An O atom (bonded to 2 In and 2 Zn; to 2 In and 1 Zn without the defect; 3.52 Å from the defect) at an O vacancy (charge +2; the missing O was bonded to 3 In and 1 Zn; nearest metals In at 2.4 Å, In at 2.6 Å, Zn at 2.8 Å, In at 3.2 Å and Zn at 3.3 Å) in low-density amorphous InGaZnO₄ (5.24 g/cm³) was studied in LAK on r2SCAN geometries (remark: such values missed their lab check; a learned potential made the glass; includes a lasting rearrangement of the glass), where its ¹⁷O QCC (C_Q) equals -1.82 MHz.